First-principles data

crystal & method & remark & result \\
\hline
Nb0.68Ti0.14W0.11Si0.07O2.45 glass & r2SCAN+rVV10 & a learned potential made the glass; the cells have voids & site-averaged Nb Born charge 6.12 e; site-averaged O Born charge -2.38 e; site-averaged Si Born charge 4.18 e; site-averaged Ti Born charge 5.18 e; site-averaged W Born charge 5.81 e \\
Ge5Sb33Te62 glass & r2SCAN+rVV10 & a learned potential made the glass & mass per unit volume 5.80 g/cm^3 \\